DFT results

The reaction BuSH → SBu* + H* (by S-H scission, opening one of the surface's Si-N bonds; BuSH = butanethiol) on β-Si3N4(0001) slab carrying 6.0 OH and 6.0 NH surface groups per nm² (cell footprint 1.50 nm²) was studied in r2SCAN+rVV10 (remark: the slab has a lower form), where its net Bader charge of the reacting Si atom at the TS equals 3.13 e, its net Bader charge of the reacting N atom at the TS equals -2.04 e, its net Bader charge of the reacting S atom at the TS equals -0.64 e and its net Bader charge of the reacting H atom at the TS equals 0.44 e. The reaction O-H* + SiHCl3 → O-SiHCl2* + HCl (first ligand exchange) on amorphous SiO2 with 4.1 OH per nm² (1.45 nm² cell) was studied in r2SCAN+rVV10 (remark: one patch of a glass that a learned potential made), where its net Bader charge of the reacting Si atom at the saddle point equals 2.97 e and its net Bader charge of the reacting Cl atom at the saddle point equals -0.76 e. Within r2SCAN+rVV10, the reaction C3H9Si* + H2O → C3H10OSi + H* at a full inhibitor layer of (dimethylamino)trimethylsilane (bound by SiMe3(NMe2) + H* → SiC3H9* + C2H7N; 2.7 per nm²) on amorphous Al2O3 with 7.2 OH/nm² (cell footprint 1.11 nm²) (remark: one patch of a glass that a learned potential made; the slab has a lower form) is found to have a net Bader charge of the reacting Si atom at the TS of 3.03 e. Within r2SCAN+rVV10, the reaction Si-H* + aniline → Si-NHPh* + H2 on 4H-SiC(0001), with one H on each top Si atom (0.98 nm² cell) (remark: on the hexagonally stacked one of this polytype's two terraces) is found to have a net Bader charge of the reacting Si atom at the TS of 2.94 e and a net Bader charge of the reacting N atom at the TS of -1.42 e.